Computed values

adsorbed MoO<sub>2</sub>Br<sub>2</sub> on Mo(110) with preadsorbed NH at 10.7 per nm², surface cell area 1.12 nm² by rev-vdW-DF2 (remark: this method missed its lab check on clean surfaces; the layer rearranges into a higher form than its reference, and a lower one may exist; it may split as it lands) => change in adsorption energy from the clean surface (positive if weaker) 2.65 eV